| Formula | Symmetry | Case | Method | Energy relative to the unstrained cell [meV/atom] | Mean in-plane stress, positive in tension [GPa] |
|---|---|---|---|---|---|
| magnesium zinc oxide MgZn2O3 | I-4m2, #119 | -1.2% biaxial strain in the (001) plane | DFT (PBEsol) | 1.089 | -1.249 |